Computed values

| Compound | Method | Remark | Result |
|---|---|---|---|
| Σ49 (853)[-111] symmetric tilt grain boundary in bcc Ta | r2SCAN | not checked against measurements | separation energy per unit area with respect to the crystal's relaxed free surfaces 4.62 J/m²; ideal work of cleavage of the bulk crystal on the GB planes 5.72 J/m² |
| TiO$_2$ (rutile) (221)[1$\bar{1}$0] STGB | r2SCAN | not checked against measurements; may depend on the cell's size | separation energy per unit area with respect to the crystal's relaxed free surfaces 2.02 J/m² |
| the Σ17 (410)[001] symmetric tilt grain boundary in diamond-cubic Ge | r2SCAN | not checked against measurements | separation energy per unit area with respect to the crystal's relaxed free surfaces 1.66 J/m²; ideal work of cleavage of the bulk crystal on the GB planes 2.23 J/m² |
| (021) twin boundary in monoclinic ZrO$_2$ | r2SCAN | not checked against measurements; a lower structure may exist; may depend on the cell's size | separation energy per unit area with respect to the crystal's relaxed free surfaces 2.48 J/m² |
| symmetric (552)[1$\bar{1}$0] tilt boundary of a β-Sn bicrystal | r2SCAN | not checked against measurements; r2SCAN puts another bulk phase lower; may depend on the cell's size; the boundary is a wide layer | separation energy per unit area with respect to the crystal's relaxed free surfaces 0.81 J/m² |
| (431) symmetric tilt boundary with a Σ13 misorientation about [$\bar{1}$11] in face-centred cubic Au | r2SCAN | not checked against measurements; may depend on the cell's size | separation energy per unit area with respect to the crystal's relaxed free surfaces 1.71 J/m² |
| the Σ3 (774)/(558)[1-10] asymmetric tilt grain boundary in bcc W | r2SCAN | not checked against measurements | separation energy per unit area with respect to the crystal's relaxed free surfaces 5.25 J/m²; ideal work of cleavage of the bulk crystal on the GB planes 7.77 J/m² |
| Σ93 (825)[11-2] symmetric tilt grain boundary in fcc Al | r2SCAN | not checked against measurements | separation energy per unit area with respect to the crystal's relaxed free surfaces 1.59 J/m²; ideal work of cleavage of the bulk crystal on the GB planes 2.22 J/m² |
| Σ11 (332)[1-10] symmetric tilt grain boundary in rock-salt MgO | r2SCAN | not checked against measurements | separation energy per unit area with respect to the crystal's relaxed free surfaces 6.24 J/m²; ideal work of cleavage of the bulk crystal on the GB planes 8.55 J/m² |
| [1$\bar{1}$00]-tilt (11$\bar{2}$5) symmetric grain boundary in hexagonal close-packed rhenium | r2SCAN | not checked against measurements | separation energy per unit area with respect to the crystal's relaxed free surfaces 5.39 J/m²; ideal work of cleavage of the bulk crystal on the GB planes 7.22 J/m² |
| Σ9 (111)/(-1-15)[1-10] asymmetric tilt grain boundary in rock-salt HfN | r2SCAN | not checked against measurements; a lower structure may exist | separation energy per unit area with respect to the crystal's relaxed free surfaces 2.89 J/m² |